With DFT (r2SCAN), we obtain for LaPt3AuB (P6/mmm) an imaginary part of the dielectric constant due to interband transitions at 0.5 eV of 39, an imaginary part of the dielectric constant due to interband transitions at 0.75 eV of 30, an imaginary part of the dielectric constant due to interband transitions at 1 eV of 44, an imaginary part of the dielectric constant due to interband transitions at 1.25 eV of 33, an imaginary part of the dielectric constant due to interband transitions at 1.5 eV of 22 and an imaginary part of the dielectric constant due to interband transitions at 2 eV of 18.